- AlF/Ir(100), 1.19 nm² of surface per periodic cell: rev-vdW-DF2 work function Φ at 13.4 nm⁻² 5.26 eV, Δq_Bader per adsorbate (mean, negative for electron gain) at 13.4 nm⁻² 1.36 e
- Ta2N in P-3m1, free-standing 0.71 nm thick (10-10) film, 8 atomic layers, both faces Ta-terminated and cut 0.89 Å above the next Ta layer: r2SCAN meta-GGA (remark: this method missed its lab check on elements' work functions; magnetic here, unlike the bulk, perhaps spuriously) workfunction ϕ 4.20 eV
- F/ZrN(100) with 19.1 F atoms nm⁻² adsorbed on the originally clean surface, simulation cell with a 0.84 nm² cross-section parallel to the surface: r2SCAN+rVV10 (remark: a rebuilt layer, which a real surface needn't reach; the slab may be too thin) vacuum level relative to the Fermi level 6.64 eV, change in surface work function compared with the surface before modification 4.35 eV
- Al3Os2 in I4/mmm, no. 139, free-standing 1.06 nm diameter [100] nanowire, 20 atoms per unit cell, composition Al12Os8: r2SCAN meta-GGA (remark: this method missed its lab check on elements' work functions; magnetic here, unlike the bulk, perhaps spuriously) workfunction ϕ 4.27 eV
- titanium disilicide in Cmcm, no. 63, free-standing 4.96 nm thick (010) film, atomic layers: 36, termination: Si on Ti (both surfaces), as-cut outer layer spacing: 1.99 Å: RPBE on rescaled r2SCAN geometries (remark: this method missed its lab check on elements' work functions) workfunction ϕ 5.04 eV
- hafnium disilicide in Cmcm, no. 63, free-standing 1.82 nm thick (001) film, 10-layer slab: RPBE on rescaled r2SCAN geometries (remark: this method missed its lab check on elements' work functions) workfunction ϕ 4.18 eV
- ditantalum silicide in I4/mcm, no. 140, free-standing 0.64 nm diameter [001] nanowire, 10 atoms per unit cell, composition Ta6Si4: PBEsol on rescaled r2SCAN geometries (remark: this method missed its lab check on elements' work functions; counted from a Fermi level inside its gap) workfunction ϕ 3.91 eV
- initially bare Ru(10-10), after adsorbing 13.1 Cl per nm², 0.92 nm² cell: rev-vdW-DF2//r2SCAN+rVV10 (remark: a rebuilt layer, which a real surface needn't reach; r2SCAN+rVV10 missed its lab check on level shifts; r2SCAN+rVV10's magnetism here may be an artefact) vacuum level relative to the Fermi level 6.37 eV, change in surface work function compared with the surface before modification 1.35 eV
- initially bare Rh(100), after adsorbing 7.0 Cl per nm², 1.15 nm² cell: RPBE//r2SCAN+rVV10 (remark: r2SCAN+rVV10 missed its lab check on level shifts; r2SCAN+rVV10's magnetism here may be an artefact) vacuum level relative to the Fermi level 4.58 eV, change in surface work function compared with the surface before modification -0.34 eV
- osmium monosilicide in Pm-3m, no. 221, free-standing 1.91 nm thick (100) film, atomic layers: 13, termination: Si on both faces: PBEsol on rescaled r2SCAN geometries (remark: this method missed its lab check on elements' work functions) workfunction ϕ 5.26 eV
- initially bare Ag(111), after adsorbing 3.5 Br per nm², 0.86 nm² cell: rev-vdW-DF2//r2SCAN+rVV10 (remark: r2SCAN+rVV10 missed its lab check on level shifts) vacuum level relative to the Fermi level 5.43 eV, change in surface work function compared with the surface before modification 0.69 eV
- Al2Sc in Fd-3m, no. 227, free-standing 1.83 nm thick (100) film, atomic layers: 19, termination: Al on both faces: RPBE on rescaled r2SCAN geometries (remark: this method missed its lab check on elements' work functions) workfunction ϕ 4.17 eV